Simulation summary

Calculations on a Ga atom (bonded to 4 O at 1.81 to 2.02 Å) in amorphous Ga-Zn mixed oxide with a molar Ga-to-Zn ratio of 5:1 (quenched structure 8, no defects) with HSE06 on r²SCAN geometries (remark: such values missed their lab check; a learned potential made the glass) yield a C_Q (e²qQ/h) of ⁷¹Ga of 40.1 MHz.
Calculations on the etch step (*N)2(*NH)Si(OH) + H2O(g) + NH3(g) → (*N)2Si(OH)2···*NH2 + NH3(g) (H2O adding across the Si-N back bond (to *NH), with NH3 as the proton's relay) on β-Si3N4(0001) surface with 6.0 NH2 groups and 6.0 NH groups per nm² (cell area 1.50 nm²) with HSE06-D3(BJ)//r²SCAN+rVV10 with a CCSD(T) cluster correction (remark: not checked against measurements) yield a pre-reaction coadsorption energy of the two molecules (negative values indicate binding) of -0.85 eV, an energy of the separated products relative to the separated reactants of 1.28 eV and a reaction energy before product desorption (relative to isolated reactants) of 0.85 eV.
With HSE06, we obtain for B_Si–H complex near the SiO2/Si(001) interface (model 2) (0.6 angstroms inside the SiO2 (amorphous) from interface 1) (remark: one site in one model; not checked against measurements) an energy change on passivation, with atoms exchanged with H2 molecules and the Fermi level at the centre of the silicon band gap (negative if energy is released) of -0.80 eV.
Calculations on N on O's site next to Si on Al's site in alpha-Al2O3 (R-3c) (charge -1, spin 1/2, about C1 symmetry, nucleus: Al with 5 O at 1.87 to 2.01 Å and 1 N at 1.92 Å, 3.25 Å from the atom with the most spin) with HSE06 (remark: this charge is never the stable one; the isotropic part lacks core polarization) yield a ²⁷Al isotropic hyperfine coupling constant of 19.8 MHz and a ²⁷Al anisotropic hyperfine constant b (A∥ = a + 2b) of 1.00 MHz.
Calculations on a complex of Al replacing Mg and Sc replacing Mg in MgO (charge +1, spin 1/2, about C2v symmetry, nucleus: O with 1 Al at 1.93 Å, 4 Mg at 2.05 to 2.35 Å and 1 Sc at 2.20 Å, 2.2 Å from the atom with the most spin, mean of 2 alike) with HSE06 yield an oxygen-17 hyperfine interaction tensor eigenvalue closest to zero of -9.23 MHz, a principal component of A(¹⁷O) with the second-largest magnitude of -9.25 MHz, a principal component of A(¹⁷O) with the largest absolute value of -18.5 MHz and a core-polarization contribution to the ¹⁷O isotropic hyperfine coupling constant of 1.02 MHz.
Calculations on the band of the symmetric N-C stretch of CH3 bonded to N (one mode per cell) at the reacting site before the step NMe2* → NMe* + CH3* (earlier: NMe2 is adsorbed alone) on Ru(0001) with no preadsorbed species (1.0 nm² surface cell) with r²SCAN+rVV10 (remark: not checked against measurements) yield an integrated IR absorption intensity per cell, polarised along the surface normal of 5.9 km/mol.
With binary-encounter-Bethe (BEB) theory on Hartree-Fock orbitals with an ωB97M-V threshold, we obtain for gaseous InCl(OH)2 (name: chlorodihydroxoindium) (remark: not checked against measurements) a total cross section for ionization by electron impact at 12 eV of 0.0252 Å².
Calculations on a C atom (bonded to 3 H and C; one of 4 alike) of intact adsorbed (di-sec-butylamino)silane on bare (111)-oriented copper surface (surface coverage 1.14 nm⁻²) with RPBE ΔSCF on r²SCAN+rVV10 geometries (remark: not checked against measurements; the hole is probably overscreened in this small cell) yield a core-level C 1s binding-energy shift (relative to C bonded to 3 H and C in gaseous SiH3(NsBu2), a mean over 4 such atoms, after adding the adsorbate-free surface's work function) of -0.49 eV.
With rev-vdW-DF2//r²SCAN+rVV10, we obtain for the etch step (*Ge)2(*GeH)Ge(SH) + HF(g) + H2O(g) → (*Ge)(*GeH)GeF(SH) + *GeH + H2O(g) (HF breaking the Ge-Ge back bond, with H2O as the proton's relay) on Ge(100)-(2×1) with one SH and one H on each dimer, all SH on the same side of the dimer row (site Ge, bonds at the start: S 2.26 Å, Ge 2.45 Å, Ge 2.46 Å, Ge 2.50 Å, 1.28 nm² cell) (remark: r2SCAN+rVV10 missed its lab check on barriers) a ΔE‡ relative to the adsorbed state of 1.78 eV, a TS energy relative to separated reactants of 0.79 eV and a reverse reaction barrier with the products still adsorbed of 0.80 eV.
With DLPNO-CCSD(T)/CBS//B3LYP-D4 plus ωB97M-V/SMD solvation, we obtain for the oxidative reaction between the ClO⁻ ion and the Si–H bond of Si(SiH3)F2–H (a molecular model of silicon) in aqueous medium (3 addl. explicit H2O, 1 M etchant, alt. path (not lowest found), stepwise oxidation) (remark: this method missed its lab check; rough, as a constrained structure stands in for a saddle; only the oxidant's O transfer was searched, and its Cl transfer may be much faster) a largest free energy barrier at 25 °C measured from the reactants or any preceding minimum of 45.9 kJ mol⁻¹.
With HSE06, we obtain for a complex of P replacing Si and Ti replacing Hf in hafnon (HfSiO4) (charge 0, spin 1/2, about C2v symmetry, nucleus: O with 1 Si at 1.63 Å, 1 Ti at 2.10 Å and 1 Hf at 2.25 Å, 2.1 Å from the atom with the most spin, mean of 2 alike) an oxygen-17 hyperfine interaction tensor eigenvalue closest to zero of 4.51 MHz, a principal component of A(¹⁷O) with the second-largest magnitude of 4.91 MHz, a principal component of A(¹⁷O) with the largest absolute value of 5.17 MHz and a core-polarization contribution to the ¹⁷O isotropic hyperfine coupling constant of -0.73 MHz.
With r²SCAN, we obtain for an O atom (neighbours Zn at 1.95 Å (which has 3 O), In at 2.10 Å (5 O), In at 2.28 Å (6 O), In at 2.32 Å (5 O); 2.02 Å from the defect) at an O vacancy holding one H (charge +1; as H on metal; the missing O was bonded to 2 In and 2 Zn; nearest metals Zn at 1.9 Å, Zn at 2.0 Å, In at 2.2 Å, In at 2.4 Å and Ga at 3.3 Å) in amorphous multicomponent oxide with In, Ga and Zn cations in a mole ratio of 5:1:3 (remark: not checked against measurements; a learned potential made the glass; without the cell's charged background, about 0.2 eV higher per unit of positive charge; with the core hole its sign may differ) an O 1s BE shift (initial state only) vs. mean O BE of the defect-free film of 0.15 eV and an initial-state chemical shift of the O 1s XPS binding energy from the same atom's defect-free value of 0.62 eV.
Calculations on the aqueous cleavage of the Hf-N bond of Hf(NH2)3-NHHf(NH2)3 (a cluster model of a nitrogen-rich nitride of Hf) by HF2⁻ (3 further explicit waters, etchant at 1 mol/L, a path on which the metal first binds the new group) with PBE0-D3(BJ)/SMD//B3LYP-D4 (remark: this method missed its lab check; includes the metal's uptake of water; the metal may hold too few waters; forms with a further bridge, which can be much lower, were left out) yield a Gibbs free energy of the fourth transition state (H transfer) relative to the separated reactants at 25 °C of -364.7 kJ mol⁻¹, a Gibbs energy of I4 with respect to the separated reactants at 25 °C, intact-bond species with a new non-water group on the metal of -378.9 kJ mol⁻¹ and a relative Gibbs energy of transition state 5 (Hf–N scission, 25 °C, separated reactants = 0) of -346.0 kJ mol⁻¹.
Calculations on Cl at the coincidence boundary between Ru (0001) and WC-prototype TaN (0001) terminated by Ta (substituting at the most open Ru lattice site, areal density one solute per 1.01 nm², 16:13 cell matching, rotation angle 13.9°, TaN in-plane strains of 2.2% and 2.2%) with r²SCAN (remark: not checked against measurements; an idealized interface, with no sites tried inside the TaN) yield a segregation energy from substitutional solution in bulk ruthenium (negative when the solute is bound) of -0.87 eV.
With HISS, we obtain for a missing oxygen atom with 2 added hydrogen atoms near the interface of SiO2 with the polar faces of Al0.25Ga0.75N (within amorphous SiO2, 1.0 Å from interface 1 (Al0.25Ga0.75N (0001), metal face, against SiO2)) (remark: one site in one model; a metastable level in HSE06; the same calculation in HSE06 missed its lab check) a defect transition level (+2/+1) above EV of Al0.25Ga0.75N of 3.81 eV and a defect transition level (+1/0) above EV of Al0.25Ga0.75N of 1.20 eV.
With r²SCAN+rVV10, we obtain for a Hf atom (in C2H7Cl2HfN2; bonded to 2 N and 2 Cl, and to 2 O of the surface) of the adsorbed product of the step O-HfCl3* + Me2NNH2 → O-HfCl2(NHNMe2)* + HCl (earlier: HfCl4 binds at O-H and loses Cl as HCl) on α-cristobalite SiO2(101) surface with 4.9 single silanol groups per nm² (surface coverage 0.61 nm⁻²) (remark: the product may have lower forms) a minimum bond distance r_min(Hf–N) of 1.99 Å, a maximum bond distance r_max(Hf–N) of 2.29 Å, a minimum bond distance r_min(Hf–Cl) of 2.42 Å, a maximum bond distance r_max(Hf–Cl) of 2.44 Å, a length of the shortest bond from hafnium to surface oxygen of 1.95 Å and a longest Hf–O bond length to the surface of 2.40 Å.
Calculations on the aqueous reaction HF + SiF(OH)2(GeH3) → SiF2(OH)2 + GeH4 (undissociated molecules at 1 mol/L in pure water, no explicit solvent) with ωB97M-V/C-PCM//B3LYP-D4 (remark: checked against only a few measurements) yield a ΔG_rxn at 25 °C of -141.4 kJ mol⁻¹.
With r²SCAN on r²SCAN+rVV10 geometries, we obtain for one Ar atom in GeSe (amorphous) (most stable site in a single supercell, center 2.19 Å from the nearest unperturbed host atom, shortest guest–host distance d(Ar–Se) = 3.14 Å) (remark: not checked against measurements; a learned potential made the glass; bonds of the glass change) an energy of solution from the gas phase (negative if energetically favourable) of 0.68 eV.
Calculations on Pd on Ga's site in zinc-blende GaAs (F-43m) (net spin 2 μB at charge +1 and 3 μB at charge 0) with DD-r²SCAN (remark: the spin is unsure; such values missed their lab check) yield a vertical PL energy, conduction band electron captured by the defect at q = +1 of 1.15 eV, a vertical absorption energy for exciting an electron from the defect at charge 0 to the conduction band of 1.27 eV, a classical (Franck-Condon) emission energy for radiative hole capture at charge 0 of 0.08 eV and a vertical photoionization energy for hole emission from charge state +1 of 0.20 eV.
Calculations on CHCHNH2* → CHCHNH* + H* on the Al-terminated Ni2Al3(10-11) surface with RPBE//rev-vdW-DF2 (remark: not checked against measurements) yield a ΔrE for separately adsorbed species of -0.81 eV.
With HSE06 on r²SCAN geometries, we obtain for an O atom (bonded to 3 In and 1 Ga at 1.91 to 2.23 Å) in amorphous In-Ga mixed oxide with a molar In-to-Ga ratio of 3:1 (quenched structure 5, no defects) (remark: such values missed their lab check; a learned potential made the glass) a ¹⁷O NMR quadrupolar coupling parameter C_Q of -1.44 MHz.
Calculations on C replacing O in hexagonal La2O3 (P-3m1, no. 164) (total magnetic moment 1 μB for q = +5 and 0 μB for q = +4, metastable configuration at q = +5) with r²SCAN (remark: it has rearranged away from the named sites; one charge is never the lowest (negative U); an unsure charge correction; one charge would lose its carrier to a band; the host itself traps this carrier about as well; this method missed its lab check) yield a (5+/4+) defect level above the top of the valence band of -0.02 eV and a (5+/4+) defect level below the bottom of the conduction band of 4.24 eV.
With HISS, we obtain for oxygen vacancy (V_O) close to the interface between amorphous HfO2 and amorphous Al2O3 (depth 4.1 Å in a-HfO2 from interface 1, site with 3 Hf bonds, Fermi level at the a-HfO2 valence-band maximum, referenced to O2 molecules) (remark: one site in one model; not converged with the cell's size; a lower structure may be missing; not checked against measurements) a formation energy (q = +2) of -0.75 eV.
Calculations on a neutral S atom on C's site in clean diamond(001)-2×1 (1.01 nm² cell) with rev-vdW-DF2//r²SCAN+rVV10 (remark: r2SCAN+rVV10 missed its lab check; a carrier lies partly on the slab's underside; its electronic state is in doubt; the reference's carrier lies at the surface, so it depends on that one's depth) yield an E_seg(9→1), top layer, negative = favourable of -9.90 eV, an E_seg(9→3), inter-row site, negative = favourable of -3.57 eV, a segregation energy from the ninth to the third atomic layer (under a dimer row), negative if favourable of -3.49 eV, a segregation energy from the ninth to the fourth atomic layer (between the dimer rows), negative if favourable of -2.64 eV, a fourth-layer segregation energy under a dimer row, referenced to the ninth layer, negative if favourable of -1.59 eV and a segregation energy from the ninth to the sixth atomic layer, negative if favourable of -0.70 eV.